First-principles data

When BaLaFe$_{2}$O$_{6}$ (#225) (no spin) is calculated with DFT-PBEsol, the near-Fermi-level density of states (DOS, window half-width ≈ 0.2 eV) is 1.549 states/eV per atom and the relative energy vs. the run started from ferromagnetic order is 849.0 meV per Fe atom.
We ran DFT-PBE on CuIn$_{2}$ (#38) (at 1.5 GPa) (remark: doubtful) and found that its near-Fermi-level density of states (DOS, window half-width ≈ 0.2 eV) is 0.355 states/eV per atom.
We ran optB88-vdW on MnCoAl$_{2}$ (#123) (+2.4% biaxial strain in the (110) plane) and found that its near-Fermi-level density of states (DOS, window half-width ≈ 0.2 eV) is 0.731 states/eV per atom, its avg. Fermi velocity v$_{F}$ is 2.756 10⁵ m/s, its spin polarisation near the Fermi level is -67.13 % and its maximum local spin moment is 1.598 Bohr magnetons.
When CoNi3Ge4 (Pm) (-3% uniaxial strain along [001], other dimensions held) is calculated with DFT (LDA), the near-Fermi-level density of states (DOS, window half-width ≈ 0.2 eV) is 0.323 states/eV per atom.
We ran DFT (LDA) on ZrSe$_{2}$ (#141) and found that its near-Fermi-level density of states (DOS, window half-width ≈ 0.2 eV) is 0.150 states/eV per atom and its ΔE (vs. P21/c phase) is 82.70 meV atom⁻¹.
We ran optB88-vdW on TaNbN$_{2}$ (#59) (at 5 GPa) and found that its near-Fermi-level density of states (DOS, window half-width ≈ 0.2 eV) is 0.420 states/eV per atom.
We ran MS2 on BaCaPd$_{4}$Bi$_{4}$ (#139) and found that its near-Fermi-level density of states (DOS, window half-width ≈ 0.2 eV) is 0.463 states/eV per atom.
When PdNiZnAg (#8) is calculated with DFT-PBE, the near-Fermi-level density of states (DOS, window half-width ≈ 0.2 eV) is 0.627 states/eV per atom and the avg. Fermi velocity v$_{F}$ is 4.285 10⁵ m/s.
We ran DFT-PBE on an ultrathin sheet of TiSnSe$_{4}$ (+1% biaxial strain in its plane) and found that its near-Fermi-level density of states (DOS, window half-width ≈ 0.2 eV) is 0.230 states/eV per atom, its energy relative to the unstrained structure is 1.314 meV atom⁻¹ and its average in-plane stress σ$_{2D}$ (+ tensile, − compressive) is 0.690 N/m.
We ran DFT (LDA) on ZrTiN (#31) and found that its near-Fermi-level density of states (DOS, window half-width ≈ 0.2 eV) is 0.528 states/eV per atom.
When HfNb$_{2}$MoN$_{4}$ (#10) is calculated with DFT-PBE, the near-Fermi-level density of states (DOS, window half-width ≈ 0.2 eV) is 0.267 states/eV per atom.
We ran WC on MoGeSi (#123) (+1.5% biaxial strain in the (001) plane) and found that its near-Fermi-level density of states (DOS, window half-width ≈ 0.2 eV) is 0.136 states/eV per atom.
We ran DFT-r2SCAN on Pt$_{6}$PbSb (#123) (remark: doubtful) and found that its near-Fermi-level density of states (DOS, window half-width ≈ 0.2 eV) is 0.453 states/eV per atom.
When Ta$_{2}$Te (#129) is calculated with DFT (LDA), the near-Fermi-level density of states (DOS, window half-width ≈ 0.2 eV) is 0.727 states/eV per atom.
When W$_{2}$HfCN$_{2}$ (#139) is calculated with DFT (LDA), the near-Fermi-level density of states (DOS, window half-width ≈ 0.2 eV) is 0.472 states/eV per atom.
When AgIn (P-6m2) is calculated with DFT-PBEsol, the near-Fermi-level density of states (DOS, window half-width ≈ 0.2 eV) is 0.283 states/eV per atom and the avg. Fermi velocity v$_{F}$ is 11.26 10⁵ m/s.
We ran DFT-r2SCAN on NiAs-type MoN and found that its near-Fermi-level density of states (DOS, window half-width ≈ 0.2 eV) is 0.436 states/eV per atom and its avg. Fermi velocity v$_{F}$ is 7.386 10⁵ m/s.
We ran DFT-PBEsol on CoPt$_{2}$NiSi$_{2}$ (#160) (at 20 GPa) and found that its near-Fermi-level density of states (DOS, window half-width ≈ 0.2 eV) is 0.298 states/eV per atom.
We ran DFT-PBE on ZrW$_{2}$TiSi$_{4}$ (#25) (-0.5% biaxial strain in the (100) plane) and found that its near-Fermi-level density of states (DOS, window half-width ≈ 0.2 eV) is 0.474 states/eV per atom, its energy relative to the unstrained structure is 0.910 meV atom⁻¹ and its average in-plane normal stress (+ tensile, − compressive) is -1.516 GPa.
We ran revPBE on Zr2CAl MAX phase (P63/mmc) and found that its near-Fermi-level density of states (DOS, window half-width ≈ 0.2 eV) is 0.330 states/eV per atom.
We ran DFT-r2SCAN on Fe$_{6}$CoPd (#38) (+2.25% shear strain between [100] and [010]) and found that its near-Fermi-level density of states (DOS, window half-width ≈ 0.2 eV) is 0.414 states/eV per atom, its spin polarisation near the Fermi level is -39.33 % and its maximum local spin moment is 2.968 Bohr magnetons.
When Ni2In-type MnNiGe (-2% biaxial strain in the (0001) plane) is calculated with DFT (LDA), the near-Fermi-level density of states (DOS, window half-width ≈ 0.2 eV) is 0.639 states/eV per atom, the spin polarisation near the Fermi level is -10.86 % and the maximum local spin moment is 2.432 Bohr magnetons.
We ran PBE+rVV10L on Ga$_{2}$NP (#187) (remark: doubtful) and found that its near-Fermi-level density of states (DOS, window half-width ≈ 0.2 eV) is 0.070 states/eV per atom.
We ran DFT-r2SCAN on NbTaGa6 (C2/m) and found that its near-Fermi-level density of states (DOS, window half-width ≈ 0.2 eV) is 0.140 states/eV per atom.
When CuRu$_{3}$Al$_{2}$ (#164) (on the lattice of NbRu3Al2) is calculated with DFT (LDA), the near-Fermi-level density of states (DOS, window half-width ≈ 0.2 eV) is 1.243 states/eV per atom.
When RbCd$_{4}$As$_{3}$ (#166) (+2% biaxial strain in the (0001) plane) is calculated with DFT-PBE (remark: doubtful), the near-Fermi-level density of states (DOS, window half-width ≈ 0.2 eV) is 0.048 states/eV per atom.
When Au$_{3}$In$_{2}$Sn$_{3}$ (#6) (-2.4% biaxial strain in the (010) plane) is calculated with DFT-PBE (remark: doubtful), the near-Fermi-level density of states (DOS, window half-width ≈ 0.2 eV) is 0.467 states/eV per atom.
When WMo$_{2}$ (#12) (+1% biaxial strain in the (001) plane) is calculated with RPBE, the near-Fermi-level density of states (DOS, window half-width ≈ 0.2 eV) is 0.542 states/eV per atom.
When ω-Zr is calculated with DFT-PBEsol, the near-Fermi-level density of states (DOS, window half-width ≈ 0.2 eV) is 0.953 states/eV per atom and the avg. Fermi velocity v$_{F}$ is 3.347 10⁵ m/s.
When RuCoNi$_{2}$ (#216) is calculated with DFT-PBE, the near-Fermi-level density of states (DOS, window half-width ≈ 0.2 eV) is 1.497 states/eV per atom, the avg. Fermi velocity v$_{F}$ is 1.729 10⁵ m/s, the spin polarisation near the Fermi level is 6.29 % and the maximum local spin moment is 1.708 Bohr magnetons.
We ran DFT-PBEsol on Heusler Co2MnSi (Fm-3m) (+4.5% shear strain between [110] and [001]) and found that its near-Fermi-level density of states (DOS, window half-width ≈ 0.2 eV) is 0.301 states/eV per atom, its avg. Fermi velocity v$_{F}$ is 5.176 10⁵ m/s, its spin polarisation near the Fermi level is 96.38 %, its maximum local spin moment is 2.933 Bohr magnetons, its energy relative to the unstrained structure is 10.83 meV atom⁻¹ and its shearing stress (τ) is 7.212 GPa. In experiments on unstrained Co2MnSi (L21, Fm-3m), the ordered moment is 3.6 μB (for Mn).
We ran rVV10 on TaWSSe$_{3}$ (#156) (-3.6% biaxial strain in the (11-20) plane) and found that its near-Fermi-level density of states (DOS, window half-width ≈ 0.2 eV) is 0.419 states/eV per atom, its energy relative to the unstrained structure is 21.00 meV atom⁻¹ and its average in-plane normal stress (+ tensile, − compressive) is -4.625 GPa.